Li2MoO4 (lithium molybdate) (Pmn2_1, #31), no spin / r2SCAN / modulus of rigidity: 16 GPa / E: 41 GPa